DFT results

According to DD-PBE0 on HSE06 geometries, N at an interstitial site in HfZrO4 [Pc, No. 7] (polar orthorhombic phase, Hf and Zr in alternate (001) planes, charge -2, spin 1/2, about C1 symmetry, nucleus: Zr with 1 N at 2.11 Å and 7 O at 2.14 to 2.61 Å, 2.11 Å from the atom with the most spin) (remark: this charge is never the stable one; the isotropic part is numerically unsure by about 3 MHz; the isotropic part lacks core polarization) has an isotropic ⁹¹Zr hyperfine coupling a of 12.5 MHz.

At the RPBE//rev-vdW-DF2 level, BC adsorbed on Al-terminated RuAl(100) (remark: the same calculation in rev-vdW-DF2 missed its lab check) shows a formation energy (against BH3(g), CH4(g) and H2(g)) of 2.20 eV.

At the PBE0-D3(BJ)/SMD//B3LYP-D4 level, HF attack on a Ge(OH)3-OSiH3 cluster representing oxidized SiGe with Ge–O bond rupture in aqueous medium (associative pathway, 3 additional explicit waters, etchant concentration 1 mol/L) (remark: this method missed its lab check) shows a Gibbs energy of the reactant complex relative to the separated reactants (25 °C) of 18.1 kJ/mol, a Gibbs energy of the first transition state relative to the separated reactants (Ge-F forms and 2 H transfers, 25 °C) of 34.8 kJ/mol, a Gibbs energy of the first intermediate relative to the separated reactants (adduct, 25 °C) of 20.5 kJ/mol, a Gibbs energy of the second intermediate relative to the separated reactants (adduct, 25 °C) of 25.3 kJ/mol, a Gibbs energy of the third transition state relative to the separated reactants (Ge-O breaks, 25 °C) of 29.8 kJ/mol and a Gibbs energy of the product complex relative to the separated reactants (25 °C) of 19.3 kJ/mol.

According to HSE06-D3//r²SCAN+rVV10, NiCp2 adsorbed on Si(100)-(2×1), with one OH and one H on each dimer, and every OH on the same side of the row (non-dissociative adsorption, θ = 0.85 nm⁻²) (remark: not checked against measurements; at best metastable, as a reacted form is lower in r2SCAN+rVV10) has an adsorption energy (negative if bound) of -0.62 eV.

At the PBEsol (partly with r²SCAN force constants) + T-matrix and Boltzmann transport level, the arsenic monovacancy (V_As) in zinc-blende InAs [F-43m, No. 216] (+3 charge state, excluding phonon scattering by free carriers) (remark: the same calculation in r2SCAN missed its lab check on dopants that give free carriers; the defect's scattering is probably a little low; the host's gap nearly or wholly closes in this functional; a lower structure may have been missed; this charge state may not be the stable one) shows a threshold defect concentration (lowering the lattice thermal conductivity at 300 K by 10%) of 2.1e+18 cm⁻³ and a threshold defect concentration (lowering the lattice thermal conductivity at 300 K by 50%) of 3.6e+19 cm⁻³.

At the r²SCAN+rVV10 level, the etch step *NbBr3 + *Br → NbBr4(g) (the Nb is an adatom, and takes Br from the terrace) on Nb(110) with 3.3 Br per nm² on its terrace (1.23 nm² cell) (remark: other bonds change too) shows a zero-point correction to the activation barrier of -0.02 eV.

At the ωB97M(2)//PBE0-D3(BJ) level, the gas-phase reaction Ti(OMe)4 + H2S → Ti(OMe)3(SH) + MeOH (remark: not checked against measurements) shows a reaction enthalpy at 298 K of 28.0 kJ/mol.

At the DD-RSH-CAM level, Co at an interstitial site in wurtzite CdSe [P6_3mc, No. 186] shows a distance from the Co atom to its nearest neighbour, Se (charge +2) of 2.46 Å and a distance from the Co atom to its nearest neighbour, Se (charge +1) of 2.49 Å.